Calculated properties

* As2B5N3 (Cm, monoclinic): vdW-DF-C09 computed occupied-unoccupied gap 0.076 eV
* ordered HfSTe0.25Se0.75, two-dimensional crystal: HSE06 ionization potential 6.02 eV
* C4SiTa2Ti(11-20) slab (P3m1, trigonal), thickness t = 8.2 Å: LDA (remark: doubtful: it includes the strain energy of another functional's geometry) E_surf 2.36 J/m²
* CaLa2Se4 (P2/m, monoclinic), Ag_Ca defect, 1/4 substitution: SevenNet-0 (machine-learned potential) substitution energy 4.05 eV